{"formula": "amorphous Se-Ge (7 at.% Ge, balance Se)", "xc": "r²SCAN+rVV10", "remark": "a learned potential made the glass; this method failed its lab check; its conductivities tend to be low", "κAF(300 K) [W/m·K]": 0.133, "α(300 K) [mm²/s]": 0.105}
{"formula": "amorphous silicon lanthanum titanium aluminum oxide (La/(Si+La+Ti+Al) = 0.21, Ti/(Si+La+Ti+Al) = 0.19, Al/(Si+La+Ti+Al) = 0.1)", "xc": "r²SCAN+rVV10", "remark": "a learned potential made the glass", "high-frequency dielectric constant": 3.12, "ε_static": 11.3}